1. fivefold site on the (100) surface of ScF<sub>3</sub>, ligand transfer F* + HBr → Br* + HF, which hands Br to a top Sc atom (originally bonded to 5 F), 1.62 nm² cell: r2SCAN+rVV10 (remark: the saddle covers only a later part of the step; the saddle may be that of another motion) ZPE(TS) − ZPE(IS), with IS the start of the reaction path 0.04 eV, ΔZPE‡ (separated reactants → TS) 0.10 eV
2. clean GaP(110) slab, etch step CF3I(g) → CF2 (on 1 Ga) + F (on 1 Ga) + I (on 1 P) (CF3I breaking its C-I bond), 1.25 nm² cell: r2SCAN+rVV10 ZPE correction to E<sub>a</sub> (from the adsorbed state) -0.08 eV, ΔZPE‡ (separated reactants → TS) -0.07 eV, ZPVE correction to the adsorption energy before reaction 0.01 eV, ZPE correction to the reaction energy (separated reactants → product) -0.04 eV
3. hydroxylated bixbyite Y2O3(111), with 3.1 bridging OH per nm², reaction O-H* + Si2Cl6 → O-Si(SiCl3)Cl2* + HCl (first ligand exchange; SiCl3 = trichlorosilyl), 1.94 nm² cell: r2SCAN+rVV10 (remark: the saddle may be that of another motion) zero-point vibrational contribution to the activation energy out of the adsorbed precursor state -0.13 eV, difference in zero-point energy between the transition state and the separated reactants -0.07 eV
4. TaN(0001) (θ phase), NH-terminated with every next-layer N site filled by NH, reaction N-Ta(NtBu)(NEt2)2* + H → N-Ta(NtBu)(NEt2)* + HNEt2 (ligand's removal by a hydrogen atom; following N-H* + Ta(NtBu)(NEt2)3 → N-Ta(NtBu)(NEt2)2* + HNEt2; the grafted Ta is bonded to one N of the surface), 0.89 nm² cell: r2SCAN+rVV10 zero-point vibrational contribution to the activation energy out of the adsorbed precursor state -0.05 eV